r2SCAN predicts that Sc2W2BC2 in P1 (-1.6% biaxial strain in the (001) plane) has a cell volume per atom of 13.0 Å^3/atom. PBEsol gives MnCo2B4 in Immm (spins parallel) a calculated electronic band gap of 0.00 eV. BEEF-vdW gives Pd3Se4 in Fd-3m an average DOS within approximately ±0.4 eV of the Fermi level of 0.567 states/eV per atom. PBEsol predicts that Ag2CrGaO4 in C2/m has a total magnetic moment per atom of 0.00 Bohr magnetons per atom. PBEsol gives Pd9Ni2Se in P4/mmm a formation enthalpy of 0.02 eV atom⁻¹. HSE06 gives Ca2SnTe3 in P-3m1 a C13 of 29.18 GPa, a C33 of 65.83 GPa, a C44 of 34.21 GPa, a Poisson's ratio (Voigt–Reuss–Hill average) of 0.244, a polycrystalline longitudinal sound velocity of 3.876 km/s and a transverse wave speed cT in a polycrystalline solid of 2.256 km/s. HISS predicts that LaAuAg in I4mm (on the lattice of HfAuAg) has an average DOS within approximately ±0.2 eV of the Fermi level of 0.303 states/eV per atom and an average electron speed at the Fermi level of 8.609 10⁵ m/s. r²SCAN+D3(BJ) predicts that C8O4Te2 in Pnnm (+1% biaxial strain in the (001) plane) has an energy difference ΔE with respect to the unstrained lattice of 0.254 meV per atom and an avg. in-plane stress (+ = tension) of 0.239 GPa. HSE06 predicts that TaZrSe2 in P63/mmc has a formation enthalpy of -0.61 eV atom⁻¹. revPBE0 predicts that InAl5PSb5 in P3m1 has a calculated smallest valence-to-conduction band gap at the same k-point of 1.129 eV. PBEsol predicts that Hf3Pd2In3 in P-62m has an average DOS within approximately ±0.2 eV of the Fermi level of 0.677 states/eV per atom. PBEsol predicts that Nb3RuMo4 in P4/mmm has a bulk elastic modulus of 245 GPa. SevenNet-l3i5 (machine-learned potential) predicts that Li4BaAs2 in R-3m has a VRH shear modulus G of 22.35 GPa, a Hill-averaged Young's modulus of 52.68 GPa, a C11 of 64.85 GPa, a C12 of 12.77 GPa, a C13 of 7.37 GPa and a C33 of 61.67 GPa. PBEsol gives HfV4Mo in Cmmm a wavenumber of the lowest-lying optical phonon at the Brillouin zone centre (negative if imaginary) of 116.5 1/cm. N12 gives ordered SrAl1.5Ga0.5Se4 in Pm a formation enthalpy of -1.11 eV atom⁻¹. r2SCAN predicts that SrCuSeF in P4/nmm (+1.5% biaxial strain in the (001) plane) has a strong optical absorption onset E_onset at 10 μm⁻¹ of 2.911 eV, a R(589 nm) of 20.43 %, a refractive index at 589 nm of 2.645, an optical constant k at λ = 589 nm of 0.103, a refractive index at 193 nm of 2.853 and an optical constant k at λ = 193 nm of 1.434.